Simulation summary

With r2SCAN meta-GGA, we obtain for orthorhombic Cu₃La [Pnma] a compression modulus of 86 GPa.
Calculations on cubic Ir₇Tb₄Ge₆ [Im3̄m] with r2SCAN meta-GGA yield a compression modulus of 172 GPa.